Calculated properties

[r²SCAN] Rh9VNb2 in P4/mmm: enthalpy of formation = -0.5 eV/atom